At the MACE-MPA-0 (machine-learned potential) level, BaMoSe₃ (barium molybdenum selenide) (No. 194) (at 3 GPa) shows a volume of 24.0 Å³/atom.